{"formula": "Si(110)/SiO2 interfacial H hopping (path Ga–Si³⁺–O, Ga replacing Si⁰, model H, entry 52, r(Si–Si) = 2.31 Å, θ(Si–O–Si) = 146°, strain +1.0%, q = +1)", "xc": "PET-MAD (a learned potential)", "formation energy referenced to the atom in crystalline Si and the host in the same charge state [eV]": -1.57, "total-energy change for the migration step [eV]": 1.03}
{"formula": "-4.9% strained V/V/Fe(110) slab with adsorbed O atoms", "xc": "PET-MAD (a learned potential)", "E_ads(O) at 1/4 ML [eV]": -5.99, "O adsorption energy (θ = 1/4 → 1/2 ML) [eV]": -3.86, "differential O adsorption energy from 1/2 to 1 ML [eV]": -2.28, "ν(O–surface) at 1/4 ML coverage [1/cm]": 600}